1. gaseous In(acac)⁺, doublet, cation of: (acetylacetonato)indium: ωB97X-D3(BJ) Hirshfeld charge of the indium atom 0.60 e, total Hirshfeld charge of the acac fragment 0.40 e, Hirshfeld atomic spin population of indium 0.01, Hirshfeld spin population on the acetylacetonato ligand 0.99
2. bixbyite indium sesquioxide (space group Ia3̄, no. 206), carbon substituting for oxygen, q = +4, C relaxed off-site to a vacancy–interstitial-like geometry, no electron–phonon scattering, defect density 1e20 cm⁻³: r2SCAN + T-matrix and Boltzmann transport (remark: this method missed its lab check on dopants that give free carriers; the defect's scattering is probably a little low; the change in the bonds probably reaches beyond the atoms calculated; rough, as an atom is too loosely held to be harmonic) ⟨τph-def⁻¹⟩ at 0.5 THz 0.33 ns⁻¹, ⟨τph-def⁻¹⟩ at 1 THz 5.5 ns⁻¹, ⟨τph-def⁻¹⟩ at 1.5 THz 31 ns⁻¹, ⟨τph-def⁻¹⟩ at 2 THz 110 ns⁻¹, ⟨τph-def⁻¹⟩ at 3 THz 170 ns⁻¹, ⟨τph-def⁻¹⟩ at 4 THz 150 ns⁻¹
3. an isolated pair of neutral C and S atoms, lowest electronic state found, relative to the separate atoms: scalar-relativistic ωB97M-V (remark: not checked against measurements) V(r = 0.8 Å) 64.15 eV, V(r = 0.9 Å) 34.70 eV, V(r = 1 Å) 16.01 eV, V(r = 1.1 Å) 4.751 eV, V(r = 1.2 Å) -1.745 eV, V(r = 1.3 Å) -5.251 eV
4. gaseous GeF2Cl2⁻, doublet, anion of: dichlorodifluorogermane: ωB97X-D3(BJ) ZPE correction 0.164 eV, smallest harmonic wavenumber 86 cm^-1, highest harmonic vibrational frequency 643 cm^-1